With RPBE ΔSCF on r2SCAN+rVV10 geometries, we obtain for a surface Mo atom (bonded to 10 Mo, and to F of the adsorbate; level with the adsorbate-free surface's top heavy atom; one of 4 alike) beside intact adsorbed MoF6 on bare (110)-oriented molybdenum surface (at a coverage of 0.89/nm²) (remark: its lab check passed, but had no case like this; at best metastable, as a reacted form is lower) a Mo 3d5/2 BE (vs. E_F, one-point calibration to experiment) of 227.79 eV and an E_B(Mo 3d5/2) − E_B(substrate Mo 3d5/2) of -0.10 eV.